Computed values

| Crystal | Functional | Remark | log10 of the forward rate constant in s⁻¹ at 200 °C, per site at unit coverages | log10 of the forward rate constant in s⁻¹ at 300 °C, per site at unit coverages | log10 of the forward rate constant in s⁻¹ at 400 °C, per site at unit coverages | Base-10 logarithm of the per-site reverse rate constant in s⁻¹ at 300 °C and unit coverages |
|---|---|---|---|---|---|---|
| BF* + H* -> HF* + B* step on the Ru(0001) slab | harmonic transition-state theory on RPBE//rev-vdW-DF2 | - | -12.7 | -8.2 | -5.0 | 9.3 |
| the reaction MoH2* + H* → MoH* + H2* on Mo(110) | harmonic transition-state theory on optB88-vdW//rev-vdW-DF2 | the same calculation in rev-vdW-DF2 missed its lab check on barriers; only an estimate, as no saddle converged | 1.1 | 3.3 | 4.9 | 11.8 |